First-principles data

Calculations on HfZr2NbO8 (Pmm2) (+3% uniaxial strain along [100]) with DFT-PBE yield an energy relative to the unstrained cell of 6.825 meV/atom and a uniaxial stress, positive in tension of 6.490 GPa.

Calculations on In<sub>6</sub>GaAs<sub>7</sub> (#160) (ε<sub>biax</sub> = +0.5% in the (0001) plane) with DFT-PBE yield an energy relative to the unstrained cell of 0.441 meV/atom and a mean in-plane stress, positive in tension of 0.512 GPa.

Calculations on FeB (Pnma) (+1.2% uniaxial strain along [010]) with MACE-MPA-0 (machine-learned potential) yield an energy relative to the unstrained cell of 0.904 meV/atom and a uniaxial stress, positive in tension of 3.088 GPa.

Calculations on Ba<sub>3</sub>PbNb<sub>2</sub>O<sub>9</sub> (#194) (ε<sub>biax</sub> = +0.5% in the (0001) plane) with DFT-PBEsol yield an energy relative to the unstrained cell of 0.366 meV/atom and a mean in-plane stress, positive in tension of 0.837 GPa.

With revPBE, we obtain for AuInSn<sub>3</sub> (#9) ((100) plane strained biaxially by +1%, remaining dimensions unchanged) (remark: doubtful) an energy relative to the unstrained cell of 1.761 meV/atom.

Calculations on GeSi<sub>2</sub>N<sub>4</sub> (#9) (+1% [010] uniaxial strain, lateral dimensions fixed) with SevenNet-0+D3(BJ) (machine-learned potential) yield an energy relative to the unstrained cell of 1.384 meV/atom and a uniaxial stress, positive in tension of 4.335 GPa.

With PET-MAD-S 1.6 (machine-learned potential), we obtain for ordered Zr<sub>0.2</sub>Ti<sub>0.8</sub>N (#87) (+2.4% [100] uniaxial strain, lateral dimensions fixed) an energy relative to the unstrained cell of 7.990 meV/atom and a uniaxial stress, positive in tension of 10.32 GPa.

Calculations on ordered Sn<sub>0.5</sub>Ge<sub>0.5</sub>Se<sub>0.5</sub>Te<sub>0.5</sub> (#26) (ε<sub>biax</sub> = -2% in the (100) plane) with DFT (LDA) yield an energy relative to the unstrained cell of 4.171 meV/atom and a mean in-plane stress, positive in tension of -1.341 GPa.

With DFT-PBE, we obtain for silicon(IV) oxide (#180) (ε<sub>biax</sub> = -3% in the (10-10) plane) an energy relative to the unstrained cell of 15.98 meV/atom and a mean in-plane stress, positive in tension of -6.150 GPa.

With PET-OMat-S (machine-learned potential), we obtain for a two-dimensional (2D) nanosheet of AgBiCl<sub>4</sub> (uniaxially strained by +2% along a shortest lattice vector) an energy relative to the unstrained cell of 1.473 meV/atom and a uniaxial stress, positive in tension of 0.462 N/m.

Calculations on aurous bromide (#138) (ε<sub>biax</sub> = +2.4% in the (001) plane) with MACE-MPA-0+D3(BJ) (machine-learned potential) yield an energy relative to the unstrained cell of 2.094 meV/atom and a mean in-plane stress, positive in tension of 0.504 GPa.

With MACE-MPA-0 (machine-learned potential), we obtain for a two-dimensional (2D) nanosheet of CdSn<sub>3</sub>O<sub>4</sub> (+1% in-plane uniaxial strain perpendicular to the shortest lattice vector) an energy relative to the unstrained cell of 0.657 meV/atom and a uniaxial stress, positive in tension of 0.534 N/m.

With PET-MAD-S 1.6 (machine-learned potential), we obtain for CuGaSTe (R3m) (-2% uniaxial strain along [0001]) an energy relative to the unstrained cell of 2.586 meV/atom and a uniaxial stress, positive in tension of -1.824 GPa.

With PET-OMat-S (machine-learned potential), we obtain for TaNbCN (#186) ((0001) plane strained biaxially by +1.6%, remaining dimensions unchanged) an energy relative to the unstrained cell of 11.41 meV/atom and a mean in-plane stress, positive in tension of 9.714 GPa.

Calculations on Si<sub>2</sub>GeO<sub>6</sub> (#5) (ε<sub>biax</sub> = -3% in the (001) plane) with DFT-PBEsol yield an energy relative to the unstrained cell of 6.551 meV/atom and a mean in-plane stress, positive in tension of -2.550 GPa.

With DFT-PBEsol, we obtain for potassium yttrium tetrafluoride (#166) (-2.4% strain applied along the [11-20] axis) an energy relative to the unstrained cell of 2.722 meV/atom and a uniaxial stress, positive in tension of -2.078 GPa.